trinickel aluminide (space group Pm$\bar{3}$m, no. 221), N bound to the Al vacancy
functional: RPBE on rescaled r2SCAN geometries
remark: not checked against measurements; run without spin, though r2SCAN would give the crystal moments
log10 of the vacancy concentration per host atom required to trap 50% of the N at 100 °C: -7.7
log10 of the vacancy concentration per host atom required to trap 50% of the N at 400 °C: -5.2
log10 of the vacancy concentration per host atom required to trap 50% of the N at 800 °C: -4.0